Calculated properties

At the r²SCAN level, Hf2Zr3Sb3 (P63/mcm) shows an on-site magnetic moment m_Hf of 0.03 μB and an on-site magnetic moment m_Zr of 0.23 μB.
According to r²SCAN+rVV10, SrLa2SnN (P4/mmm) has a plasma frequency of 3.24 eV, a v_F,rms of 4.94 ×10⁵ m/s, a λ × ρ_0 of 23.4 ×10⁻¹⁶ Ω m², a lowest Drude plasma frequency of 3.01 eV, a ħω_p (max) of 3.35 eV and an electrical resistivity times electron mean free path (ρ·λ) for transport along the best axis of 21.7 ×10⁻¹⁶ Ω m².
According to r²SCAN, V4CAs2N (P-3m1) has a principal EFG component V_zz at the C site of 0.29 ×10²¹ V/m², a η of the EFG at C of 0.00, a principal EFG component V_zz at the As site of -11.3 ×10²¹ V/m², a η of the EFG at As of 0.00, an unsigned quadrupole coupling constant (QCC) of As of 85.3 MHz and a highest pure quadrupole resonance frequency of arsenic of 42.7 MHz.
According to r²SCAN, BaCrN2 (Cmce) has a magnetization M of 0.00 Bohr magnetons per atom.